Simulation summary

Task: estimate the HSE result for trigonal Br6Cs2LiRh (P-3m1, no. 164).
Answer: calculated least direct gap 2.96 eV

Task: estimate the r²SCAN result for tetragonal H4Hf17Pd17Sn16 (I-4, no. 82).
Answer: density 10.43 g/cm³, energy above competing phases 50 meV/atom and cohesive energy 5.12 eV/atom